Simulation summary

Ag2FeF5 [Immm]
functional: r2SCAN+U
per-atom electron population of the occupied Ag(4d) states: 9.9
VBM-referenced center of mass of the occupied Ag 4d partial DOS: -1.09 eV
per-atom electron population of the occupied Fe(3d) states: 5.5
VBM-referenced center of mass of the occupied Fe 3d partial DOS: -6.76 eV
per-atom electron population of the occupied F(2p) states: 5.7
VBM-referenced center of mass of the occupied F 2p partial DOS: -4.22 eV

Rb2CuMnCl5 [Cmc21]
functional: r2SCAN+U+rVV10
per-atom electron population of the occupied Rb(4p) states: 6.0
VBM-referenced center of mass of the occupied Rb 4p partial DOS: -10.96 eV
per-atom electron population of the occupied Cu(3d) states: 9.9
VBM-referenced center of mass of the occupied Cu 3d partial DOS: -0.78 eV
per-atom electron population of the occupied Mn(3d) states: 5.2
VBM-referenced center of mass of the occupied Mn 3d partial DOS: -4.72 eV

Ba2Zn2GeSi [P4mm]
functional: DFT (r2SCAN)
per-atom electron population of the occupied Ge(4p) states: 4.2
barycentre of the filled part of the Ge 4p band referenced to the Fermi energy: -2.03 eV
per-atom electron population of the occupied Si(3p) states: 4.1
barycentre of the filled part of the Si 3p band referenced to the Fermi energy: -2.13 eV

C5H7Br2ClN2O [P21/c]
functional: r2SCAN+rVV10
per-atom electron population of the occupied C(2p) states: 2.4
VBM-referenced center of mass of the occupied C 2p partial DOS: -5.67 eV
per-atom electron population of the occupied H(1s) states: 0.5
VBM-referenced center of mass of the occupied H 1s partial DOS: -7.21 eV
per-atom electron population of the occupied O(2p) states: 5.0
VBM-referenced center of mass of the occupied O 2p partial DOS: -4.32 eV

Ag3Sn [I4/mmm]
functional: DFT (r2SCAN)
per-atom electron population of the occupied Ag(4d) states: 9.8
barycentre of the filled part of the Ag 4d band referenced to the Fermi energy: -5.14 eV
per-atom electron population of the occupied Sn(5s) states: 1.7
barycentre of the filled part of the Sn 5s band referenced to the Fermi energy: -7.51 eV
per-atom electron population of the occupied Sn(5p) states: 3.2
barycentre of the filled part of the Sn 5p band referenced to the Fermi energy: -3.35 eV

MgTiNi2Bi2 [I-42d]
functional: DFT (r2SCAN)
per-atom electron population of the occupied Bi(6p) states: 4.0
VBM-referenced center of mass of the occupied Bi 6p partial DOS: -3.65 eV

Na3FePd2O6 [P-1]
functional: r2SCAN+U
per-atom electron population of the occupied Fe(3d) states: 5.7
VBM-referenced center of mass of the occupied Fe 3d partial DOS: -6.64 eV
per-atom electron population of the occupied Pd(4d) states: 8.2
VBM-referenced center of mass of the occupied Pd 4d partial DOS: -3.48 eV
per-atom electron population of the occupied O(2p) states: 5.1
VBM-referenced center of mass of the occupied O 2p partial DOS: -3.70 eV

Fr2RbH3 [I4/mmm]
functional: r2SCAN+rVV10
per-atom electron population of the occupied Rb(4p) states: 6.0
VBM-referenced center of mass of the occupied Rb 4p partial DOS: -11.01 eV
per-atom electron population of the occupied H(1s) states: 1.6
VBM-referenced center of mass of the occupied H 1s partial DOS: -0.75 eV

Zn2Sn2SbAs3 [C2]
functional: r2SCAN+rVV10
per-atom electron population of the occupied Zn(3d) states: 10
VBM-referenced center of mass of the occupied Zn 3d partial DOS: -7.21 eV
per-atom electron population of the occupied Sn(5s) states: 1.3
VBM-referenced center of mass of the occupied Sn 5s partial DOS: -8.19 eV
per-atom electron population of the occupied Sn(5p) states: 2.3
per-atom electron population of the occupied Sb(5s) states: 1.7

Sr2ScMoO6 [P21/c]
functional: r2SCAN+U
per-atom electron population of the occupied Sc(3d) states: 1.3
VBM-referenced center of mass of the occupied Sc 3d partial DOS: -4.13 eV
per-atom electron population of the occupied Mo(4d) states: 3.5
VBM-referenced center of mass of the occupied Mo 4d partial DOS: -5.08 eV
per-atom electron population of the occupied O(2p) states: 5.1
VBM-referenced center of mass of the occupied O 2p partial DOS: -3.63 eV

ScZrRh [Cmcm]
functional: DFT (r2SCAN)
per-atom electron population of the occupied Sc(3d) states: 1.7
barycentre of the filled part of the Sc 3d band referenced to the Fermi energy: -2.20 eV
per-atom electron population of the occupied Zr(4d) states: 3.2
barycentre of the filled part of the Zr 4d band referenced to the Fermi energy: -1.92 eV
per-atom electron population of the occupied Rh(4d) states: 8.4
barycentre of the filled part of the Rh 4d band referenced to the Fermi energy: -2.97 eV

Ba5P2OSe [Cmc21]
functional: r2SCAN+rVV10
per-atom electron population of the occupied Ba(5p) states: 5.9
VBM-referenced center of mass of the occupied Ba 5p partial DOS: -13.15 eV
per-atom electron population of the occupied P(3p) states: 4.9
VBM-referenced center of mass of the occupied P 3p partial DOS: -0.84 eV
per-atom electron population of the occupied O(2p) states: 5.2
VBM-referenced center of mass of the occupied O 2p partial DOS: -2.84 eV

CuInV4S8 [I-4m2]
functional: DFT (r2SCAN)
per-atom electron population of the occupied Cu(3d) states: 9.7
VBM-referenced center of mass of the occupied Cu 3d partial DOS: -2.15 eV
per-atom electron population of the occupied In(5s) states: 0.9
VBM-referenced center of mass of the occupied In 5s partial DOS: -7.36 eV
per-atom electron population of the occupied In(5p) states: 1.5
per-atom electron population of the occupied V(3d) states: 3.7

Ca2Ni2GeSi [P4mm]
functional: DFT (r2SCAN)
per-atom electron population of the occupied Ni(3d) states: 8.9
barycentre of the filled part of the Ni 3d band referenced to the Fermi energy: -2.12 eV
per-atom electron population of the occupied Ge(4s) states: 1.6
barycentre of the filled part of the Ge 4s band referenced to the Fermi energy: -8.97 eV
per-atom electron population of the occupied Ge(4p) states: 3.7
barycentre of the filled part of the Ge 4p band referenced to the Fermi energy: -2.87 eV

HfVO4F [C2/m]
functional: DFT (r2SCAN)
per-atom electron population of the occupied Hf(5d) states: 1.5
VBM-referenced center of mass of the occupied Hf 5d partial DOS: -3.78 eV
per-atom electron population of the occupied V(3d) states: 2.9
VBM-referenced center of mass of the occupied V 3d partial DOS: -3.35 eV
per-atom electron population of the occupied O(2p) states: 4.8
VBM-referenced center of mass of the occupied O 2p partial DOS: -2.37 eV

SnV6O12 [R-3]
functional: r2SCAN+U
per-atom electron population of the occupied Sn(5s) states: 0.6
barycentre of the filled part of the Sn 5s band referenced to the Fermi energy: -8.55 eV
per-atom electron population of the occupied Sn(5p) states: 0.8
barycentre of the filled part of the Sn 5p band referenced to the Fermi energy: -6.21 eV
per-atom electron population of the occupied V(3d) states: 3.0
barycentre of the filled part of the V 3d band referenced to the Fermi energy: -2.97 eV

Y3Zn4Ga4 [Immm]
functional: DFT (r2SCAN)
per-atom electron population of the occupied Ga(4p) states: 2.9
barycentre of the filled part of the Ga 4p band referenced to the Fermi energy: -2.52 eV

ordered Ba0.75Sr0.25Ag [Pm]
functional: DFT (r2SCAN)
per-atom electron population of the occupied Ba(5p) states: 6.0
barycentre of the filled part of the Ba 5p band referenced to the Fermi energy: -14.42 eV
per-atom electron population of the occupied Ag(4d) states: 9.9
barycentre of the filled part of the Ag 4d band referenced to the Fermi energy: -4.95 eV

MnHf4(PO4)6 [R-3]
functional: r2SCAN+U
per-atom electron population of the occupied O(2p) states: 5.0
VBM-referenced center of mass of the occupied O 2p partial DOS: -2.81 eV

HfCuZn2 [Cmcm]
functional: DFT (r2SCAN)
per-atom electron population of the occupied Hf(5d) states: 3.6
barycentre of the filled part of the Hf 5d band referenced to the Fermi energy: -2.08 eV
per-atom electron population of the occupied Cu(3d) states: 9.7
barycentre of the filled part of the Cu 3d band referenced to the Fermi energy: -3.46 eV
per-atom electron population of the occupied Zn(3d) states: 9.9
barycentre of the filled part of the Zn 3d band referenced to the Fermi energy: -7.36 eV

Zr3Te [P4/mmm]
functional: DFT (r2SCAN)
per-atom electron population of the occupied Zr(4d) states: 3.2
barycentre of the filled part of the Zr 4d band referenced to the Fermi energy: -1.48 eV
per-atom electron population of the occupied Te(5s) states: 1.6
barycentre of the filled part of the Te 5s band referenced to the Fermi energy: -13.01 eV
per-atom electron population of the occupied Te(5p) states: 4.2
barycentre of the filled part of the Te 5p band referenced to the Fermi energy: -4.89 eV

ordered IrGa0.8Al0.2 [P4/mmm]
functional: DFT (r2SCAN)
per-atom electron population of the occupied Al(3p) states: 2.1
barycentre of the filled part of the Al 3p band referenced to the Fermi energy: -5.64 eV

La2Au4GeBi [P-3m1]
functional: DFT (r2SCAN)
per-atom electron population of the occupied La(5d) states: 2.1
barycentre of the filled part of the La 5d band referenced to the Fermi energy: -2.74 eV
per-atom electron population of the occupied La(4f) states: 0.2
barycentre of the filled part of the La 4f band referenced to the Fermi energy: -2.44 eV
per-atom electron population of the occupied Au(5d) states: 9.6
barycentre of the filled part of the Au 5d band referenced to the Fermi energy: -4.58 eV

AgAuIn2O4 [P-6m2]
functional: DFT (r2SCAN)
per-atom electron population of the occupied Ag(4d) states: 9.7
barycentre of the filled part of the Ag 4d band referenced to the Fermi energy: -3.74 eV
per-atom electron population of the occupied Au(5d) states: 9.5
barycentre of the filled part of the Au 5d band referenced to the Fermi energy: -2.62 eV
per-atom electron population of the occupied In(5s) states: 0.5
barycentre of the filled part of the In 5s band referenced to the Fermi energy: -6.59 eV

PbIn2I8 [C2/m]
functional: r2SCAN+rVV10
per-atom electron population of the occupied Pb(6s) states: 2.0
VBM-referenced center of mass of the occupied Pb 6s partial DOS: -6.88 eV
per-atom electron population of the occupied Pb(6p) states: 1.6
per-atom electron population of the occupied In(5s) states: 1.0
VBM-referenced center of mass of the occupied In 5s partial DOS: -5.80 eV
per-atom electron population of the occupied In(5p) states: 1.6

La12Co5Sb [Immm]
functional: DFT (r2SCAN)
per-atom electron population of the occupied La(5d) states: 2.3
barycentre of the filled part of the La 5d band referenced to the Fermi energy: -1.54 eV
per-atom electron population of the occupied La(4f) states: 0.2
barycentre of the filled part of the La 4f band referenced to the Fermi energy: -1.23 eV
per-atom electron population of the occupied Co(3d) states: 7.9
barycentre of the filled part of the Co 3d band referenced to the Fermi energy: -1.48 eV

Na3BeAlSi2O8 [P21212]
functional: DFT (r2SCAN)
per-atom electron population of the occupied Al(3p) states: 0.7
VBM-referenced center of mass of the occupied Al 3p partial DOS: -3.78 eV
per-atom electron population of the occupied Si(3p) states: 0.9
VBM-referenced center of mass of the occupied Si 3p partial DOS: -3.92 eV
per-atom electron population of the occupied O(2p) states: 5.2
VBM-referenced center of mass of the occupied O 2p partial DOS: -2.34 eV

LaCuPF [P4/nmm]
functional: DFT (r2SCAN)
per-atom electron population of the occupied P(3p) states: 4.0
barycentre of the filled part of the P 3p band referenced to the Fermi energy: -3.55 eV
per-atom electron population of the occupied F(2p) states: 5.5
barycentre of the filled part of the F 2p band referenced to the Fermi energy: -7.47 eV

NiPt [Cmcm]
functional: DFT (r2SCAN)
per-atom electron population of the occupied Ni(3d) states: 8.7
barycentre of the filled part of the Ni 3d band referenced to the Fermi energy: -2.34 eV
per-atom electron population of the occupied Pt(5d) states: 9.0
barycentre of the filled part of the Pt 5d band referenced to the Fermi energy: -3.62 eV

Ca2TeO5 [P21/c]
functional: DFT (r2SCAN)
per-atom electron population of the occupied Te(5s) states: 0.7
VBM-referenced center of mass of the occupied Te 5s partial DOS: -9.18 eV
per-atom electron population of the occupied Te(5p) states: 1.2
VBM-referenced center of mass of the occupied Te 5p partial DOS: -5.09 eV
per-atom electron population of the occupied O(2p) states: 5.2
VBM-referenced center of mass of the occupied O 2p partial DOS: -2.08 eV

Ba2GdCu3O7 [Pmmm]
functional: DFT (r2SCAN)
per-atom electron population of the occupied Ba(5p) states: 5.9
barycentre of the filled part of the Ba 5p band referenced to the Fermi energy: -10.87 eV
per-atom electron population of the occupied Gd(5d) states: 1.2
barycentre of the filled part of the Gd 5d band referenced to the Fermi energy: -3.58 eV
per-atom electron population of the occupied Gd(4f) states: 7.1
barycentre of the filled part of the Gd 4f band referenced to the Fermi energy: -3.07 eV

C15H18Cl2O [C2]
functional: r2SCAN+rVV10
per-atom electron population of the occupied Cl(3p) states: 5.1
VBM-referenced center of mass of the occupied Cl 3p partial DOS: -3.34 eV